Relaxed structures from a DFT study of As substituting for Si at the coincidence interface of tetragonal MoSi2(110) with TiN(001)

They can include metastable forms and reference structures, such as a clean host or a free molecule. Learned potentials proposed many of the starting structures, and made any amorphous part.

A slab (AsMo36N48Si71Ti48), relaxed in r2SCAN with the first 42 atoms held:
204
Lattice="9.0347 0 0 -2.2909 11.755 0 0 0 33.37" pbc="T T F"
N 0.235 2.967 12.846
N 6.382 5.885 12.843
N 3.549 8.816 12.843
N 0.661 11.734 12.846
Ti 1.741 4.432 12.917
N 0.354 5.9 12.868
N 3.402 5.889 12.88
Ti 1.939 7.334 12.92
Ti -1.043 7.367 12.92
N 0.542 8.801 12.868
N 6.528 8.812 12.88
Ti -0.845 10.269 12.917
Ti 4.832 4.366 12.992
Ti 7.868 4.489 12.969
Ti 2.062 10.212 12.969
Ti 5.098 10.335 12.992
Ti 4.453 1.366 13.128
Ti 7.769 1.58 13.128
N 3.169 2.985 13.073
N 6.285 2.974 13.062
N -2.274 11.716 13.073
N 3.646 11.727 13.062
Ti 4.965 7.35 13.192
Ti 1.593 1.473 13.319
Si 2.808 0.728 15.532
Si 0.379 2.218 15.532
Mo 2.753 3.388 15.46
Mo 7.155 3.435 15.546
Si 0.463 4.778 15.491
Si 2.681 6.053 15.543
Si 7.25 8.648 15.543
Si 0.433 9.923 15.491
Mo -1.858 11.313 15.46
Mo 2.775 11.266 15.546
Si 4.943 4.86 15.604
Si 7.207 6.079 15.554
Si 2.724 8.622 15.554
Si 4.988 9.841 15.604
Si 7.232 0.849 15.675
Si 4.99 2.097 15.675
Mo 0.448 7.35 15.706
Mo 4.965 7.35 15.801
N 1.593 1.473 6.527
N 1.776 4.408 6.538
N 4.787 4.405 6.546
N 7.795 4.406 6.53
N -1.058 7.349 6.526
N 1.954 7.351 6.526
N 4.965 7.35 6.495
N -0.88 10.293 6.538
N 2.135 10.295 6.53
N 5.143 10.296 6.546
N 4.609 1.474 6.563
N 7.612 1.472 6.563
Ti 3.01 0.012 6.715
Ti 6.024 0.009 6.737
Ti 9.03 0.007 6.733
Ti 0.177 2.934 6.715
Ti 3.191 2.939 6.733
Ti 6.197 2.937 6.737
Ti 0.357 5.873 6.689
Ti 3.376 5.879 6.695
Ti 6.377 5.875 6.691
Ti 0.539 8.828 6.689
Ti 3.553 8.826 6.691
Ti 6.555 8.822 6.695
N -0.002 0.009 8.731
N 3.007 0.005 8.704
N 6.019 0.007 8.74
Ti 1.594 1.473 8.709
N 0.179 2.941 8.704
N 3.188 2.937 8.731
N 6.203 2.939 8.74
Ti 1.783 4.413 8.734
Ti 4.787 4.408 8.745
Ti 7.793 4.406 8.714
N 0.358 5.878 8.665
N 3.376 5.879 8.685
N 6.379 5.879 8.68
Ti 1.952 7.344 8.713
Ti -1.057 7.357 8.713
Ti 4.966 7.351 8.668
N 0.538 8.823 8.665
N 3.551 8.822 8.68
N 6.554 8.822 8.685
Ti -0.888 10.287 8.734
Ti 2.138 10.296 8.713
Ti 5.143 10.292 8.745
Ti 4.612 1.475 8.763
Ti 7.609 1.471 8.763
Ti 0.01 0.03 10.844
Ti 3.003 0.033 10.815
Ti 0.184 2.913 10.815
Ti 3.177 2.916 10.844
Ti 0.354 5.874 10.783
Ti 3.423 5.909 10.82
Ti 6.372 5.891 10.813
N 1.954 7.344 10.835
N -1.058 7.357 10.835
N 4.965 7.35 10.835
Ti 0.542 8.827 10.783
Ti 3.558 8.81 10.813
Ti 6.507 8.792 10.821
Ti 5.998 0.01 10.877
N 1.593 1.473 10.877
N 4.605 1.479 10.937
N 7.617 1.467 10.937
Ti 6.223 2.936 10.877
N 1.788 4.415 10.852
N 4.79 4.394 10.89
N 7.801 4.41 10.863
N -0.892 10.287 10.852
N 2.129 10.291 10.863
N 5.141 10.307 10.889
Si 6.106 0.144 17.829
Si 1.582 0.163 17.769
Mo 3.84 1.459 17.8
Mo 8.381 1.487 17.8
Si 1.605 2.782 17.769
Si 6.115 2.802 17.828
Si -0.692 4.096 17.777
Si 3.816 4.073 17.777
Mo 1.576 5.361 17.831
Si -0.675 6.699 17.823
Si 1.571 8.002 17.822
Mo -0.68 9.34 17.831
Si 1.588 10.605 17.778
Si 6.115 10.628 17.779
Mo 6.102 5.363 17.862
Si 3.819 6.7 17.869
Si 6.115 8.002 17.866
Mo 3.83 9.338 17.862
Si 2.731 0.821 20.085
Si 7.255 0.829 20.085
Si 0.457 2.124 20.084
Si 4.967 2.115 20.085
Mo 2.716 3.423 20.074
Mo 7.239 3.423 20.084
Si 0.46 4.737 20.076
Si 4.978 4.74 20.081
Si 2.689 6.03 20.087
Si 7.218 6.04 20.094
Mo 0.449 7.349 20.093
Mo 4.97 7.352 20.099
Si 2.714 8.664 20.092
Si 7.24 8.669 20.094
Si 0.434 9.963 20.078
Si 4.956 9.961 20.083
Mo -1.82 11.279 20.074
Mo 2.692 11.277 20.084
Si 1.59 0.162 22.349
Si 6.109 0.163 22.349
Mo 3.851 1.474 22.343
Mo 8.373 1.472 22.342
Si 1.599 2.781 22.349
Si 6.117 2.779 22.347
Si -0.682 4.077 22.347
Si 3.84 4.067 22.34
Mo 1.583 5.39 22.348
Si 3.865 6.712 22.302
Si 1.562 8.01 22.348
Mo -0.685 9.311 22.347
Si 1.577 10.624 22.35
Si 6.096 10.624 22.348
Mo 6.096 5.39 22.351
Si -0.671 6.701 22.356
Si 6.09 8.003 22.364
Mo 3.832 9.308 22.35
Si 2.741 0.823 24.637
Si 7.259 0.828 24.636
Si 0.451 2.106 24.637
Si 4.96 2.112 24.637
Mo 2.719 3.433 24.595
Mo 7.236 3.423 24.59
Si 0.423 4.716 24.646
Si 5.03 4.71 24.642
As 2.699 6.037 24.644
Si 7.208 6.043 24.64
Mo 0.451 7.35 24.598
Mo 4.972 7.354 24.599
Si 2.709 8.721 24.642
Si 7.233 8.668 24.639
Si 0.42 9.956 24.639
Si 4.947 9.954 24.637
Mo -1.821 11.269 24.59
Mo 2.696 11.276 24.589
Mo 3.852 1.47 26.783
Mo 8.372 1.47 26.783
Mo 1.58 5.387 26.777
Mo 6.104 5.389 26.784
Mo -0.688 9.311 26.785
Mo 3.83 9.314 26.783
Si 1.566 0.153 26.876
Si 6.085 0.156 26.875
Si 1.623 2.788 26.887
Si 6.14 2.787 26.879
Si -0.71 4.067 26.892
Si 3.815 4.062 26.906
Si -0.643 6.706 26.892
Si 1.535 7.999 26.906
Si 6.071 7.999 26.88
Si 1.602 10.63 26.878
Si 6.118 10.631 26.879
Si 3.921 6.737 26.99

A slab (AsMo36N48Si71Ti48), relaxed in r2SCAN with the first 42 atoms held:
204
Lattice="9.0347 0 0 -2.2909 11.755 0 0 0 33.37" pbc="T T F"
N 0.235 2.967 12.846
N 6.382 5.885 12.843
N 3.549 8.816 12.843
N 0.661 11.734 12.846
Ti 1.741 4.432 12.917
N 0.354 5.9 12.868
N 3.402 5.889 12.88
Ti 1.939 7.334 12.92
Ti -1.043 7.367 12.92
N 0.542 8.801 12.868
N 6.528 8.812 12.88
Ti -0.845 10.269 12.917
Ti 4.832 4.366 12.992
Ti 7.868 4.489 12.969
Ti 2.062 10.212 12.969
Ti 5.098 10.335 12.992
Ti 4.453 1.366 13.128
Ti 7.769 1.58 13.128
N 3.169 2.985 13.073
N 6.285 2.974 13.062
N -2.274 11.716 13.073
N 3.646 11.727 13.062
Ti 4.965 7.35 13.192
Ti 1.593 1.473 13.319
Si 2.808 0.728 15.532
Si 0.379 2.218 15.532
Mo 2.753 3.388 15.46
Mo 7.155 3.435 15.546
Si 0.463 4.778 15.491
Si 2.681 6.053 15.543
Si 7.25 8.648 15.543
Si 0.433 9.923 15.491
Mo -1.858 11.313 15.46
Mo 2.775 11.266 15.546
Si 4.943 4.86 15.604
Si 7.207 6.079 15.554
Si 2.724 8.622 15.554
Si 4.988 9.841 15.604
Si 7.232 0.849 15.675
Si 4.99 2.097 15.675
Mo 0.448 7.35 15.706
Mo 4.965 7.35 15.801
As 4.959 7.346 4.747
N 1.593 1.473 6.539
N 1.781 4.403 6.526
N 7.8 4.4 6.524
N -1.048 7.349 6.545
N 1.943 7.352 6.545
N -0.884 10.299 6.526
N 2.13 10.3 6.524
N 4.607 1.474 6.568
N 7.614 1.472 6.568
N 4.789 4.392 6.574
Ti 3.324 5.833 6.626
Ti 6.423 5.836 6.625
Ti 3.506 8.864 6.624
Ti 6.607 8.868 6.629
N 5.142 10.308 6.574
Ti 6.031 0.021 6.738
Ti 9.023 0.016 6.732
Ti 0.186 2.95 6.721
Ti 3.199 2.93 6.732
Ti 6.191 2.925 6.738
Ti 0.365 5.888 6.688
N 4.966 7.351 6.656
Ti 0.531 8.813 6.688
Ti 0.709 11.75 6.721
N -0.002 0.009 8.732
N 3.003 0.006 8.706
N 6.019 0.006 8.739
Ti 1.594 1.474 8.713
N 0.182 2.939 8.707
N 3.189 2.937 8.732
N 6.202 2.94 8.739
Ti 1.791 4.412 8.739
Ti 4.789 4.42 8.735
Ti 7.791 4.4 8.724
N 0.358 5.878 8.664
N 3.378 5.879 8.662
N 6.379 5.878 8.656
Ti 1.966 7.346 8.706
Ti -1.072 7.355 8.706
Ti 4.966 7.351 8.659
N 0.537 8.824 8.665
N 3.55 8.822 8.656
N 6.553 8.822 8.663
Ti -0.897 10.287 8.739
Ti 2.14 10.303 8.724
Ti 5.14 10.28 8.734
Ti 4.612 1.48 8.77
Ti 7.609 1.465 8.77
Ti 0.005 0.029 10.848
Ti 3.003 0.023 10.812
Ti 0.184 2.923 10.811
Ti 3.182 2.917 10.847
Ti 0.36 5.883 10.78
Ti 3.409 5.898 10.826
Ti 6.381 5.886 10.822
N 1.958 7.346 10.836
N -1.062 7.355 10.836
N 4.965 7.35 10.798
Ti 0.535 8.818 10.78
Ti 3.55 8.815 10.822
Ti 6.521 8.804 10.826
Ti 6.002 0.016 10.879
N 1.593 1.473 10.877
N 4.602 1.476 10.939
N 7.619 1.47 10.939
Ti 6.219 2.93 10.879
N 1.789 4.415 10.853
N 4.793 4.397 10.889
N 7.801 4.412 10.865
N -0.893 10.287 10.854
N 2.13 10.289 10.865
N 5.138 10.304 10.889
Si 6.108 0.144 17.831
Si 1.584 0.163 17.773
Mo 3.842 1.459 17.796
Mo 8.383 1.487 17.796
Si 1.606 2.782 17.77
Si 6.117 2.802 17.829
Si -0.689 4.096 17.78
Si 3.818 4.074 17.78
Mo 1.579 5.362 17.826
Si -0.674 6.7 17.826
Si 1.573 8.003 17.827
Mo -0.68 9.34 17.828
Si 1.588 10.605 17.782
Si 6.115 10.627 17.781
Mo 6.104 5.363 17.857
Si 3.819 6.701 17.872
Si 6.114 8.002 17.873
Mo 3.83 9.339 17.859
Si 2.732 0.82 20.085
Si 7.257 0.828 20.085
Si 0.46 2.125 20.082
Si 4.97 2.117 20.084
Mo 2.721 3.422 20.066
Mo 7.243 3.422 20.074
Si 0.465 4.741 20.077
Si 4.981 4.745 20.084
Si 2.698 6.036 20.096
Si 7.221 6.042 20.098
Mo 0.451 7.354 20.089
Mo 4.969 7.352 20.098
Si 2.718 8.663 20.1
Si 7.241 8.669 20.098
Si 0.436 9.962 20.085
Si 4.958 9.96 20.09
Mo -1.818 11.279 20.07
Mo 2.693 11.279 20.078
Si 1.594 0.162 22.347
Si 6.112 0.159 22.348
Mo 3.856 1.473 22.334
Mo 8.373 1.473 22.331
Si 1.601 2.782 22.339
Si 6.117 2.784 22.341
Si -0.679 4.085 22.341
Si 3.843 4.081 22.339
Mo 1.584 5.386 22.328
Mo 6.109 5.384 22.335
Mo 3.833 9.324 22.341
Si -0.671 6.701 22.363
Si 3.855 6.706 22.373
Si 1.573 8.002 22.354
Si 6.089 8.003 22.356
Mo -0.686 9.311 22.353
Si 1.58 10.62 22.355
Si 6.096 10.62 22.361
Mo 4.94 7.335 24.545
Si 2.745 0.821 24.633
Si 7.258 0.832 24.621
Si 0.456 2.123 24.613
Si 4.972 2.119 24.624
Mo 2.727 3.422 24.573
Mo 7.238 3.44 24.574
Si 0.469 4.745 24.607
Si 4.997 4.758 24.63
Si 2.706 6.035 24.615
Mo 0.462 7.342 24.583
Si 2.727 8.665 24.645
Si 0.419 9.945 24.647
Mo -1.817 11.288 24.588
Mo 2.698 11.271 24.59
Si 7.202 6.073 24.66
Si 7.221 8.655 24.68
Si 4.966 9.93 24.671
Si 6.122 0.173 26.841
Mo 3.872 1.458 26.782
Mo 8.364 1.518 26.762
Si 1.627 2.797 26.838
Si 6.136 2.859 26.834
Si -0.666 4.092 26.83
Si 3.829 4.067 26.839
Mo 1.608 5.367 26.752
Mo 6.124 5.422 26.806
Si 3.864 6.716 26.819
Mo -0.693 9.295 26.804
Mo 3.849 9.322 26.813
Si 1.597 10.576 26.837
Si 1.558 0.168 26.861
Si -0.613 6.684 26.88
Si 1.572 7.944 26.862
Si 6.109 10.682 26.896
